When MoTa3N2 (space group P3m1) is calculated with PET-OMat-S (machine-learned potential), the bulk modulus is 251 GPa.
When In2ZnSc (space group P4/mmm) is calculated with PET-OMat-S (machine-learned potential), the bulk modulus is 62 GPa.
We ran DFT (PBEsol) on NbNiSn (space group F-43m) and found that its bulk modulus is 159 GPa.
We ran PET-OMAD-S+D3(BJ) (machine-learned potential) on InLuN2 (space group I41/amd) and found that its bulk modulus is 189 GPa.
When Al2YCNO (space group R-3m) is calculated with DFT (PBEsol), the bulk modulus is 172 GPa.
We ran DFT-LDA on Al4AsSb3 (space group Pmm2) and found that its bulk modulus is 60 GPa.
We ran PET-OMat-S (machine-learned potential) on PdV2 (space group Fd-3m) and found that its bulk modulus is 159 GPa.
When Ga2CuLiSe3S (space group Cm) is calculated with PET-OMat-S (machine-learned potential), the bulk modulus is 51 GPa.
We ran MACE-MPA-0 (machine-learned potential) on TiZrCSe (space group P-6m2) and found that its bulk modulus is 149 GPa.
We ran rVV10 on NbTi2Te2 (space group I4/mmm) and found that its bulk modulus is 54 GPa.
We ran PET-OMat-S (machine-learned potential) on VLi3Se4 (space group P-43m) and found that its bulk modulus is 10 GPa.
When Zn4YAg (space group P6/mmm) is calculated with MACE-MPA-0 (machine-learned potential), the bulk modulus is 66 GPa.
When InAu5 (space group P-62m) is calculated with DFT (PBEsol), the bulk modulus is 154 GPa.
When Nb2HfSi2C5 (space group R3m) is calculated with DFT (PBEsol), the bulk modulus is 190 GPa.
When BaBi2S3O3 (space group Cm) is calculated with DFT (PBEsol), the bulk modulus is 54 GPa.
When Pb4Ge3Sn (space group P3m1) is calculated with MACE-MPA-0 (machine-learned potential), the bulk modulus is 33 GPa.
When Zn3SeTe2 (space group Cc) is calculated with DFT (PBEsol), the bulk modulus is 55 GPa.
When Ra2ZnWO6 (space group Fm-3m) is calculated with DFT-LDA, the bulk modulus is 150 GPa.
When Mg2LaZn3 (space group P6/mmm) is calculated with PET-OMat-S (machine-learned potential), the bulk modulus is 53 GPa.
When PtMo5 (space group Cmmm) is calculated with PET-OMat-S (machine-learned potential), the bulk modulus is 248 GPa.
We ran DFT (PBEsol) on MgLaNi2Bi2 (space group P-3m1) and found that its bulk modulus is 83 GPa.
We ran PET-OMat-S (machine-learned potential) on Ga4AuAgCa6 (space group I4/mmm) and found that its bulk modulus is 39 GPa.
When TaHfSe2Te2 (space group P-3m1) is calculated with rVV10, the bulk modulus is 36 GPa.
Experimentally, PbCl2 (Pnma) at ambient pressure has a bulk modulus of 34 GPa. When cotunnite (lead(II) chloride) (P = 8 GPa) is calculated with PET-OMAD-S (machine-learned potential), the bulk modulus is 75 GPa.
When Zn5STe4 (space group R3m) is calculated with Stillinger-Weber (force field), the bulk modulus is 69 GPa.
We ran PET-OMat-S (machine-learned potential) on MgRbSbBr6 (space group P312) and found that its bulk modulus is 12 GPa.
When CaBa2B2Se5S (space group P1) is calculated with DFT (PBEsol), the bulk modulus is 37 GPa.
When W3MoO12 (space group P1) is calculated with DFT (r2SCAN), the bulk modulus is 45 GPa.
When La2In2SiGe3 (space group P3m1) is calculated with DFT (PBEsol), the bulk modulus is 67 GPa.
We ran DFT (r2SCAN) on SnMn2 (space group I4/mmm) (remark: doubtful) and found that its bulk modulus is 81 GPa.
We ran PET-MAD-S 1.6+D3(BJ) (machine-learned potential) on Al4TeS3 (space group Cm) and found that its bulk modulus is 33 GPa.
We ran PET-OMAD-S (machine-learned potential) on AuSr2O2Br (space group R-3m) and found that its bulk modulus is 50 GPa.